First-principles data

PtO₂, freestanding sheet, 2L, θ = 180°, O aligned over a deeper O atom | rSCAN | calculated lowest direct bandgap: 2.351 eV
WSSe, sheet | rSCAN | calculated lowest direct bandgap: 1.931 eV
Bi₂S₃, freestanding sheet, 2L, parallel, top-layer S over bottom-layer Bi | rev-vdW-DF2 | calculated lowest direct bandgap: 0.850 eV
Zn₂AsBr, freestanding sheet, 180°-twisted bilayer, Br-on-As stacking | PBE+D3 (remark: doubtful: the gap is so narrow that the bands may be crossed or inverted) | calculated lowest direct bandgap: 0.080 eV
BiSbSe₃, freestanding sheet, bilayer, parallel stacking, Se over Se | HSE06 | calculated lowest direct bandgap: 1.048 eV
InS, sheet, two layers, turned 180°, S over In | HSE06 | calculated lowest direct bandgap: 2.287 eV
ZrSSe, freestanding sheet, 180°-twisted bilayer, S-on-Zr stacking | LDA (VWN) | calculated lowest direct bandgap: 1.033 eV
HfSSe, freestanding sheet | PBE+D3(BJ) | calculated lowest direct bandgap: 1.603 eV
ZrS₂, freestanding sheet, 2L, θ = 180°, S atop S | PBE+D3(BJ) | calculated lowest direct bandgap: 1.630 eV
Ga₂SeS, freestanding sheet | LDA | calculated lowest direct bandgap: 2.388 eV
MoSe₂, freestanding sheet, 2L, θ = 180°, Se atop Se | LDA | calculated lowest direct bandgap: 1.565 eV
GaSe, freestanding sheet | HSE06@PBE | calculated lowest direct bandgap: 2.956 eV
PbI2, sheet, two layers, parallel, I over Pb | SCAN | calculated lowest direct bandgap: 2.784 eV
GaS, freestanding sheet, 2L, θ = 180°, S-over-hollow registry | LDA | calculated lowest direct bandgap: 1.940 eV
InTe, freestanding sheet, 2L, θ = 180°, Te atop Te | HSE03 | calculated lowest direct bandgap: 1.742 eV
ScSbTe₃, freestanding sheet, 2L, θ = 180°, Te aligned over a deeper Te atom | HSE06 (remark: doubtful: the step to a band edge, which was taken from another method's bands, may not hold here) | calculated lowest direct bandgap: 0.293 eV
WO₂, freestanding sheet, 2L, θ = 180°, O atop O | PBE0@PBE | calculated lowest direct bandgap: 3.161 eV
Sb₂SeTe₂, freestanding sheet | LDA | calculated lowest direct bandgap: 0.857 eV
AsSbSe₂Te, freestanding sheet, 2L, θ = 180°, Se atop Se | LDA | calculated lowest direct bandgap: 0.480 eV
GeSe, freestanding sheet, 2L, θ = 180°, Ge atop Ge | HSE06@PBE | calculated lowest direct bandgap: 2.134 eV
WSTe, freestanding sheet, 180°-twisted bilayer, S-on-W stacking | HSE06 | calculated lowest direct bandgap: 1.015 eV
Sc₂CdSe₄, freestanding sheet | HSE03 | calculated lowest direct bandgap: 1.999 eV
MoSSe, freestanding sheet, untwisted bilayer, S facing a hollow of the other layer | HSE06 | calculated lowest direct bandgap: 1.540 eV
Bi₂SeTe₂, freestanding sheet, 2L, parallel, top-layer Te over bottom-layer Bi | HSEsol | calculated lowest direct bandgap: 1.010 eV
PtSSe, freestanding sheet, bilayer, parallel stacking, S over S | HSE06 | calculated lowest direct bandgap: 1.565 eV
InSe, sheet, two layers, parallel, Se over a hollow | HSEsol | calculated lowest direct bandgap: 1.749 eV
SnS2, sheet | LDA | calculated lowest direct bandgap: 1.834 eV
GaInS₂, freestanding sheet, bilayer, parallel stacking, S over S | PBE+D3(BJ) | calculated lowest direct bandgap: 1.633 eV
SnSe2, sheet, two layers, turned 180°, Se over Se | rev-vdW-DF2 | calculated lowest direct bandgap: 0.877 eV
WTe2, sheet, two layers, parallel, Te over Te | HSE06 (remark: doubtful: the step to a band edge, which was taken from another method's bands, may not hold here) | calculated lowest direct bandgap: 1.608 eV
PtSe₂, freestanding sheet, bilayer, 0° twist, Se over deeper-lying Se | HSE06 | calculated lowest direct bandgap: 1.270 eV
SnSSe, sheet | HSEsol | calculated lowest direct bandgap: 2.101 eV